DFT results

Task: estimate the r2SCAN+rVV10//rev-vdW-DF2 result for the reaction Ru(cyclo[CCHCHCHCH])* → Ru* + cyclo[CCHCHCHCH]* on Ru/Si-terminated CsCl-type RuSi(110) (remark: this method puts whole depositions too far uphill).
Answer: reaction energy with each species adsorbed separately 1.18 eV

Task: estimate the r2SCAN ΔSCF on r2SCAN+rVV10 geometries result for a surface Ru atom (bonded to O and 9 Ru, and to Ge of the adsorbate; 1.1 Å below the adsorbate-free surface's top heavy atom) beside reacted GeH4 (split into GeH3 (on Ru) and H (on Ru)) on Ru(0001), with a quarter layer of O in hcp hollows (2×2) (coverage 0.99 per nm²) (remark: its lab check passed, but had no case like this; other products may be lower).
Answer: BE(Ru 3d5/2) relative to the Fermi edge with single-line experimental calibration 280.01 eV, Ru 3d5/2 core-level shift with respect to the substrate line 0.02 eV, initial-state contribution to the Ru 3d5/2 core-level shift relative to the substrate peak 0.11 eV and relaxation contribution to the Ru 3d5/2 chemical shift with respect to the substrate peak -0.09 eV

Task: estimate the r2SCAN with a full core hole result for an O atom (of a hydroxyl; neighbours Ga at 1.95 Å (which has 5 O), In at 2.09 Å (6 O), In at 2.49 Å (6 O); H at 0.971 Å; 0.97 Å from the defect) at interstitial H (charge +1; as a hydroxyl; nearest metals Ga at 2.5 Å, Ga at 2.6 Å, In at 2.7 Å, In at 3.0 Å and In at 3.0 Å) in indium gallium oxide (amorphous, 1 In per 1 Ga) (broadened by 1 eV, energy scale aligned to the experimental peak of ZnO) (remark: such values missed their lab check; a learned potential made the glass).
Answer: O K-edge XANES onset energy at σ = 0.25 Mb 534.03 eV, center of gravity of the O K-edge absorption from 528 to 548 eV 539.78 eV, 1st peak energy in O K-XANES (of 3 peaks) 536.6 eV, energy of the 2nd of 3 peaks in the O K-edge XANES 541.0 eV and hν at O K-edge XAS peak 3 of 3 543.5 eV

Task: estimate the RPBE on r2SCAN geometries result for Ir on Ru's site in amorphous Ru46W28N26 (mean over sites) (remark: not checked against measurements; a learned potential made the glass; some hops end in hardly any well; only 2 sites gave a value; sites were chosen for an easy hop of the host's atom).
Answer: barrier to jump into a neighbouring Ru vacancy 0.77 eV and Q − Q$_{self}$ for the vacancy hop, with Ru as the self-diffusing atom (barrier difference less binding) -0.10 eV

Task: estimate the PBEsol ΔSCF on r2SCAN+rVV10 geometries result for a surface O atom (bonded to H and Hf, and to Hf of the adsorbate; level with the adsorbate-free surface's top heavy atom) beside intact adsorbed Hf(NEtMe)4 on surface-hydroxylated m-HfO$_{2}$($\bar{1}$11) (2.3 OH_t and 2.3 OH_br per nm²) (surface concentration Γ = 0.76 nm⁻²) (remark: its lab check passed, but had no case like this).
Answer: O 1s core-level binding energy (CLBE, from the surface's pre-adsorption vacuum level, aligned to one measured peak) 536.85 eV and O 1s core-level shift with respect to the substrate line 1.51 eV

Task: estimate the r2SCAN+SOC result for Nb$_{5}$Ni$_{4}$P$_{4}$ in I4/m (at the r2SCAN equilibrium geometry).
Answer: product of bulk resistivity and electron mean free path for current along a, with constant mean free path 25.4 ×10⁻¹⁶ Ω m², ρ₀λ product along c (constant mean free path approximation) 21.2 ×10⁻¹⁶ Ω m² and product of bulk resistivity and electron mean free path ρ$_{0λ}$ (constant λ, conductivity averaged over directions) 23.8 ×10⁻¹⁶ Ω m²

Q: What does GGA-PBEsol give for a single adsorbed silver atom on a pseudomorphic silver double layer supported on W(110) (remark: not checked against measurements; probably depends on the cell's size; the added element's arrangement is assumed)?
A: The E$_{a}$ for hopping along the fast-diffusion direction is 0.278 eV.

Q: What does PW6B95-D3(BJ)//ωB97X-D3(BJ) give for the gas-phase protolysis AlH(CH3)2 + N2H4 → Al(NH2NH)(CH3)2 + H2?
A: The enthalpy of reaction at 298 K is -90.4 kJ mol⁻¹.

Task: estimate the PW6B95-D3(BJ)//ωB97X-D3(BJ) result for the gas-phase oxidative addition IrCp + SiH4 → IrH(SiH3)Cp (remark: the same calculation in ωB97M-V missed its lab check on transition metals' reaction enthalpies; strong spin-orbit coupling is left out).
Answer: enthalpy of reaction at 298 K -294.0 kJ mol⁻¹

Q: What does r²SCAN give for an In atom (with a share of the trapped electrons; neighbours O at 2.10, 2.15, 2.25 and 2.30 Å; nearest metal In at 2.84 Å; 1.83 Å from the defect) at an O vacancy (charge 0; the missing O was bonded to 4 In; nearest metals In at 1.7 Å, In at 1.8 Å, In at 2.5 Å, Zn at 2.9 Å and In at 2.9 Å) in indium zinc oxide (amorphous, 1 In per 2 Zn) (remark: such values missed their lab check, which had only other elements; a learned potential made the glass; includes a lasting rearrangement of the glass)?
A: The ¹¹⁵In C_Q is 290 MHz and the electric-field-gradient (EFG) asymmetry η is 0.18.

Q: What does transition-state theory on r2SCAN+rVV10 give for the reaction [C5H7O2]* + HfCpCl3 → Cl* + [C5H7O2]Hf(C5H5)Cl2 (HfCpCl3 = trichloro(cyclopentadienyl)hafnium) at a full inhibitor layer of acetylacetone (enol) (bound by Hacac + NH2* → C5H7O2* + NH3; 3.4 per nm²), less one molecule per cell, on amorphous Si$_{3}$N$_{4}$ with surface densities of 4.3 NH$_{2}$ and 4.3 NH per nm² (supercell area 1.16 nm², p$_{gas}$ = 10 Pa) (remark: not checked against measurements; its edge-sharing tetrahedra may be unusually reactive; one patch of a glass that a learned potential made; the slab has a lower form; with estimated vibrations)?
A: The log10 of the net rate per site in s⁻¹ at 150 °C, ignoring competing reactions is -19.8, the log10 of the net rate per site in s⁻¹ at 250 °C, ignoring competing reactions is -16.8 and the log10 of the net rate per site in s⁻¹ at 350 °C, ignoring competing reactions is -14.7.

Q: What does GGA-PBEsol give for RhSn in P2$_{1}$3 (at the r2SCAN equilibrium geometry)?
A: The Fermi velocity averaged over the Fermi surface is 3.23 ×10⁵ m/s.

Q: What does r²SCAN give for an O atom (bonded to 1 In, 1 Ga and 1 Zn; 3.12 Å from the defect) at an O vacancy holding one H (charge -1; as H on metal; the missing O was bonded to 1 In and 3 Zn; nearest metals Zn at 1.7 Å, In at 2.0 Å, Zn at 2.3 Å, Zn at 3.1 Å and Zn at 3.2 Å) in reduced-density amorphous InGaZnO$_{4}$ (ρ = 4.75 g cm⁻³) (remark: not checked against measurements; a learned potential made the glass; it may ionize in a larger cell; metals trap two of the electrons, and in HSE06 such forms are almost never as stable as charge +1; without the cell's charged background, about 0.2 eV higher per unit of positive charge; with the core hole its sign may differ)?
A: The O 1s binding energy shift in the initial-state approximation, relative to the O mean in the pristine film is 0.18 eV and the ΔE$_{B}$(O 1s, initial state) with respect to the same site in the defect-free cell is 0.07 eV.

Q: What does HSE06+rVV10 on r2SCAN+rVV10 geometries give for one Zn atom on free-standing monolayer 1H-MoS2 with two S vacancies, one in each face and as close as they can be (where it lands, in a periodic sheet of 79 atoms)?
A: The energy of the highest occupied state referenced to the atom-side vacuum level is -5.71 eV and the E$_{LUMO}$ − E$_{vac}$ (atom side) is -4.40 eV.

Task: estimate the r2SCAN+rVV10 result for the etch step (*O)3SiF + HCl(g) → (*O)2SiClF + *OH (HCl breaking the Si-O back bond) on amorphous SiO2 with 1.4 free OH per nm² (at the Si that starts bonded to F at 1.58, O at 1.63, O at 1.63 and O at 1.65 Å, whose 1.65 Å bond breaks, 1.45 nm² cell) (remark: one patch of a glass that a learned potential made; one site of one small amorphous model; other bonds change too; the surface is metastable, as it has a lower form; so low a frequency is only rough).
Answer: lower bound on the imaginary frequency of the transition state 168 cm^-1

Q: What does r²SCAN give for Re$_{3}$N in P$\bar{6}$m2 (at the r2SCAN equilibrium geometry)?
A: The product of bulk resistivity and electron mean free path for current along a, with constant mean free path is 10.4 ×10⁻¹⁶ Ω m², the ρ₀λ product along c (constant mean free path approximation) is 6.22 ×10⁻¹⁶ Ω m² and the product of bulk resistivity and electron mean free path ρ$_{0λ}$ (constant λ, conductivity averaged over directions) is 8.49 ×10⁻¹⁶ Ω m².

Task: estimate the r²SCAN result for $\mathrm{Mn_{i}}$ in β-SiC.
Answer: shortest Mn–C separation, defect charge +2 1.96 Å and shortest Mn–Si separation, defect charge +1 2.06 Å

Task: estimate the scalar-relativistic r2SCAN result for an isolated Ta⁰–Bi⁰ atom pair (lowest state found, positive when the dipole vector (− to +) points toward Bi).
Answer: electric dipole moment at an internuclear distance of 1 Å -4.53 D, electric dipole moment at an internuclear distance of 1.1 Å -4.46 D, electric dipole moment at an internuclear distance of 1.2 Å -1.61 D, electric dipole moment at an internuclear distance of 1.3 Å -1.10 D, electric dipole moment at an internuclear distance of 1.4 Å 0.25 D and electric dipole moment at an internuclear distance of 1.5 Å 0.35 D

Task: estimate the r²SCAN result for $\mathrm{Al_{N}}$ in AlN (q = +2) (remark: such values missed their lab check).
Answer: nitrogen 1s initial-state core-level shift (CLS) in binding energy with respect to the pristine crystal, for the one atom with the lower value among 2 inequivalent types 2.5 Å from the center of the defect 2.13 eV, initial-state ΔE$_{B}$(N 1s) w.r.t. perfect crystal (one atom at r = 2.5 Å from defect center, higher-valued of 2 site types at this r) 2.22 eV, N 1s core-electron binding energy shift ΔCEBE referenced to defect-free bulk (initial-state model, mean of 2 atoms at a distance of 3.1 Å from the defect centre) 0.77 eV, initial-state N 1s BE shift vs. pristine bulk (one atom, 3.2 Å from defect center) 0.68 eV, initial-state N 1s BE shift vs. pristine bulk (one atom, 3.3 Å from defect center) 1.01 eV and initial-state N 1s BE shift vs. pristine bulk (one atom, 3.4 Å from defect center) 0.98 eV

Q: What does r²SCAN give for the Σ77 (645)[11-2] symmetric tilt grain boundary in bcc Mo (remark: not checked against measurements)?
A: The separation work is 4.47 J/m^2.

Q: What does HSE06-D3(BJ)//r2SCAN+rVV10 give for the reaction NH3(g) → NH2* + H* (dissociative adsorption) at facing atoms of two dimer rows (bare Si and bare Si) on clean 2×1-reconstructed Si(001) (simulation cell of area 2.36 nm²) (remark: not checked against measurements; the path was followed in a higher electronic state)?
A: The E(product) − E(separated reactants) is -2.06 eV.

Task: estimate the ωB97M-V//ωB97X-D3(BJ) result for dissociative attachment of a free electron to an isolated TaF molecule producing Ta and F⁻ (remark: not checked against measurements; includes a large, rough spin-orbit shift; an atom's spin-orbit lowering may be too small).
Answer: minimum energy thermochemically required for the reaction at 0 K 2.58 eV

Task: estimate the r2SCAN+rVV10 result for vacancy-compensated Sr-doped Pca2₁ HfO$_{2}$, Sr on 3.12% of cation sites and vacancies on 1.56% of O sites (Hf$_{31}$SrO$_{63}$ SQS (one configuration), (111) film strained biaxially by +1%, collective polarization reversal with role reversal of polar and spacer layers) (remark: this method missed its lab check; another path to the same state is lower; real films switch at far lower fields).
Answer: intrinsic coercive field for forward switching, from the steepest slope of the energy path 14.7 MV/cm and theoretical intrinsic coercivity from the steepest slope of the polarization-reversal path, backward 14.2 MV/cm

Task: estimate the transition-state theory on rev-vdW-DF2//r2SCAN+rVV10 (no better than guessing on published processes) result for the initial uptake of tetrakis(tert-butoxo)hafnium after the inhibitor 3-hexyne (100 Pa; a full layer wherever it stays) on bare Ru(0001) versus amorphous HfO2 with 6.7 OH per nm² (precursor at 10 Pa) (remark: this method missed its lab check on sticking probabilities; first steps on ideal surfaces, not a film's selectivity; one patch of a glass that a learned potential made; this approach missed its lab check on selectivity; uptake on Ru(0001) is rough).
Answer: log10 uptake rate on Ru(0001) minus log10 uptake rate on HfO$_{2}$ at 150 °C -27.9, log10 uptake rate on Ru(0001) minus log10 uptake rate on HfO$_{2}$ at 250 °C -24.4 and log10 uptake rate on Ru(0001) minus log10 uptake rate on HfO$_{2}$ at 350 °C -21.7